Compound & Case & Functional & Remark & Height along the surface normal, measured from the adsorbate-free slab's topmost heavy atom [Å] \\
\hline
bare Ru(0001) & C atom (bonded to O and 2 C, and to Ru of the surface; C-O 1.42 Å, C-C 1.44 to 1.50 Å, C-surface Ru 2.11 Å) of intact adsorbed hexafluoroacetylacetone (enol), coverage 0.99 per nm² & r²SCAN+rVV10 & - & 2.1 \\
Mo(110) slab with a p(2×1) array of O adatoms in threefold-coordinated hollows (½ monolayer) & Cl atom (bonded to Mo; Cl-Mo 2.23 Å; one of 2 alike) of intact adsorbed MoCl5, adsorbate coverage of 0.89 per nm² & r²SCAN+rVV10 & partly dissociated, with a bond stretched by over 18%; at best metastable, as a reacted form is lower & 3.3 \\
hydroxylated monoclinic HfO2(-111), with 2.3 terminal OH and 2.3 bridging OH per nm² & O atom (in C5MoO5; bonded to C; O-C 1.14 Å; one of 2 alike) of the adsorbed product of the step Mo(CO)6 → Mo(CO)5* + CO, coverage 0.76 per nm² & r²SCAN+rVV10 & the product may have lower forms & 2.5 \\
Si(100)-(2×1), with one OH and one H on each dimer, and every OH on the same side of the row & N atom (bonded to 2 C and Ta; N-C 1.45 Å, N-Ta 2.06 Å; one of 4 alike) of intact adsorbed Ta(NMe2)5, coverage 0.85 per nm² & r²SCAN+rVV10 & - & 2.5 \\
clean (110)-oriented NiAl surface & O atom (bonded to C; O-C 1.16 Å; one of 2 alike) of intact adsorbed Ni(CO)4, adsorbate coverage of 1.08 per nm² & r²SCAN+rVV10 & partly dissociated, with a bond stretched by over 18%; at best metastable, as a reacted form is lower & 2.7 \\
clean Al(111) surface & Cl atom (bonded to Al of the surface; Cl-surface Al 2.18 Å) of the adsorbed product of the step MoO2Cl* → MoO2* + Cl* (earlier: MoO2Cl2 dissociates at its bond to Cl), adsorbate coverage of 0.91 per nm² & r²SCAN+rVV10 & the product may have lower forms & 2.5 \\
bare C54-phase TiSi2(001) & F atom (bonded to W; F-W 1.90 Å) of intact adsorbed WF6, adsorbate coverage of 0.64 per nm² & r²SCAN+rVV10 & the thin slab distorts; the surface is metastable, as it has a lower form; at best metastable, as a reacted form is lower & 3.8 \\
bare TiN(100) & Cl atom (bonded to Si, and to Ti of the surface; Cl-Si 2.24 Å, Cl-surface Ti 2.62 Å; one of 2 alike) of intact adsorbed Si2Cl6, coverage 0.86 per nm² & r²SCAN+rVV10 & partly dissociated, with a bond stretched by over 18% & 2.5 \\
clean (110)-oriented InP surface & Cl atom (in Cl3Hf; bonded to Hf; Cl-Hf 2.34 Å; one of 2 alike) of the adsorbed product of the step HfCl4 → HfCl3* + Cl*, adsorbate coverage of 0.68 per nm² & r²SCAN+rVV10 & the product may have lower forms & 1.7 \\
clean (110)-oriented RuAl surface & Cl atom (bonded to W, and to Ru of the surface; Cl-W 2.42 Å, Cl-surface Ru 2.44 Å) of intact adsorbed WOCl4, adsorbate coverage of 1.00 per nm² & r²SCAN+rVV10 & at best metastable, as a reacted form is lower & 2.6 \\
clean Rh(111) surface & O atom (bonded to C; O-C 1.19 Å) of intact adsorbed dicobalt hexacarbonyl tert-butylacetylene, adsorbate coverage of 1.01 per nm² & r²SCAN+rVV10 & at best metastable, as a reacted form is lower & 2.4 \\
bare, unpassivated (0001) surface of the α polymorph of Al2O3 & Cl atom (bonded to Ti, and to Al of the surface; Cl-Ti 2.66 Å, Cl-surface Al 2.21 Å; one of 2 alike) of intact adsorbed TiCl4, adsorbate coverage of 0.73 per nm² & r²SCAN+rVV10 & partly dissociated, with a bond stretched by over 18% & 2.4 \\
Ir(111), with a quarter layer of O in fcc hollows (2×2) & O atom (in C5MoO5; bonded to C; O-C 1.13 Å) of reacted Mo(CO)6 (split into C5MoO5 (on Ir and O) and CO (on Ir)), coverage 0.98 per nm² & r²SCAN+rVV10 & other products may be lower & 4.4 \\
Si3N4(0001) (β phase, NH2: 6.0 nm⁻², NH: 6.0 nm⁻²) & C atom (bonded to 3 F and C; C-F 1.34 to 1.35 Å, C-C 1.53 Å) of intact adsorbed hexafluoroacetylacetone (enol), adsorbate coverage of 0.67 per nm² & r²SCAN+rVV10 & at best metastable, as a reacted form is lower & 3.0 \\
dried amorphous SiO2, with strained, exposed Si and 1.4 free OH per nm² & O atom (bonded to C and Si, and to Si of the surface; O-C 1.43 Å, O-Si 1.85 Å, O-surface Si 1.87 Å) of intact adsorbed Si(nPr)(OMe)3, coverage 0.69 per nm² & r²SCAN+rVV10 & one small patch, and a learned potential made the glass; the surface is metastable, as it has a lower form & 0.8 \\
clean Cu(111) surface & F atom (bonded to Ge, and to Cu of the surface; F-Ge 1.82 Å, F-surface Cu 2.11 Å) of intact adsorbed GeF4, adsorbate coverage of 1.14 per nm² & r²SCAN+rVV10 & at best metastable, as a reacted form is lower & 2.1 \\